Simulation summary

reconstructed clean m-HfO₂(001) surface, subsequently with O exchanged for 2 Cl (0.9 per nm²), recoil ejection of HfCl from the surface, kick along the outward normal to the group HfCl as a whole, which has 4 Hf-O bonds to the surface and whose Hf lies 1.77 Å below the highest atom, 1.06 nm² cell at 0 K, one trajectory after a recoil of 20.65 eV, the departing fragment being the kicked atoms with any ligands that hung on them, less any that have broken away
functional: r2SCAN molecular dynamics
remark: may be off, as the trajectory didn't conserve energy well
force pulling the departing fragment back at t = 13.51 fs: 5.59 eV/Å
force pulling the departing fragment back at t = 26.5 fs: 5.90 eV/Å
force pulling the departing fragment back at t = 39.99 fs: 6.08 eV/Å
force pulling the departing fragment back at t = 53.78 fs: 5.74 eV/Å
force pulling the departing fragment back at t = 73.38 fs: 4.74 eV/Å
force pulling the departing fragment back at t = 93.4 fs: 1.99 eV/Å